Computed values

r²SCAN gives MnPt4 [C2/m] a calculated density of 18.41 g/cm^3, an energy relative to the most stable decomposition products of 25 meV/atom and a DOS(EF) of 0.85 per eV per atom.